DFT results

With transition-state theory on r²SCAN+rVV10, we obtain for the etch step (*Ge)SiCl3 + Cl(g) → *Ge• + SiCl4(g) (Cl• breaking the last Si-Ge back bond, from the Si side; once the site has reacted with 2 Cl2; Ge in place of three of the site's Si neighbours) on (2×1) Si(100) with Cl on every dimer atom, one each (lateral cell area of 1.18 nm²) (remark: this method missed its lab check on barriers; a lower path may exist; includes the strain of a crowded layer; semilocal DFT tends to lower or remove radicals' barriers) a log10 of the rate constant (s⁻¹) from the adsorbed state at 25 °C of 5.0, a log10 of the rate constant (s⁻¹) from the adsorbed state at 250 °C of 8.3 and a log10 of the rate constant (s⁻¹) from the adsorbed state at 600 °C of 10.1.